Task: estimate the SCAN result for RbMnSb (#129) (remark: doubtful).
Answer: hole eff. mass (directional harmonic avg.) 0.564 mₑ

Task: estimate the PBEsol result for Sr2CoAl2O6 (#12) (remark: doubtful: the gap is so narrow that the bands may be inverted).
Answer: hole eff. mass (directional harmonic avg.) 5.990 mₑ

Q: What does HSE06 give for PbZrP2O8 (C2/m) (on the lattice of BaZrP2O8) (remark: doubtful)?
A: The hole eff. mass (directional harmonic avg.) is 3.112 mₑ.

Task: estimate the LDA result for C14H12O8S4 (#2).
Answer: hole eff. mass (directional harmonic avg.) 2.154 mₑ

Task: estimate the rev-vdW-DF2 result for ZrSn2PtS8 (P3m1) (+3% uniaxial strain along [1-100]).
Answer: hole eff. mass (directional harmonic avg.) 1.641 mₑ, total energy per atom referenced to zero strain 7.316 meV atom⁻¹ and σ (uniaxial, tension positive) 3.651 GPa

Task: estimate the LDA result for lead metaborate (#66).
Answer: hole eff. mass (directional harmonic avg.) 1.614 mₑ

Task: estimate the vdW-DF2 result for HfZrMo4O16 (C2) (+1% biaxial strain in the (001) plane, other dimensions held) (remark: doubtful).
Answer: hole eff. mass (directional harmonic avg.) 2.139 mₑ

Task: estimate the MGGAC result for CsLuZnF6 (P312) (remark: doubtful).
Answer: hole eff. mass (directional harmonic avg.) 9.270 mₑ